Calculated properties

1. O interstitial near the amorphous HfO₂/monolayer MoS₂ interface, 0.1 Å into the monolayer MoS2 from interface 1, bonded to 1 S at charge 0, bonded to 1 H + 1 Hf at charge -2: HISS (remark: one site in one model; the defect moves or rebonds away from this site; the same calculation in HSE06 missed its lab check) transition level above valence band of monolayer MoS2 (0/-2) 1.66 eV
2. O vacancy near the interface of an amorphous SiO₂ layer on a MoS₂ monolayer, within a-SiO₂, 7.5 Å beyond interface 1, first shell of 2 Si: HSE06+D3(BJ) (remark: one site in one model; a metastable level; includes a wider rearrangement of the stack; not converged with the cell's size; this method missed its lab check) transition level above valence band of monolayer MoS2 (+2/+1) 1.30 eV, transition level below conduction band of monolayer MoS2 (+2/+1) 0.82 eV, transition level above valence band of amorphous SiO2 (+2/+1) 4.03 eV, transition level below conduction band of amorphous SiO2 (+2/+1) 3.44 eV
3. O interstitial near the amorphous Al₂O₃/monolayer MoS₂ interface, 5.5 Å from interface 1 in a-Al₂O₃, coordinated by 2 Al and 1 O in the +1 charge state and by 3 Al in the -2 charge state: r2SCAN+rVV10 (remark: one site in one model; one charge is only metastable; the glass itself may hold the carrier; the same calculation in HSE06 missed its lab check) transition level above valence band of monolayer MoS2 (+1/0) -0.18 eV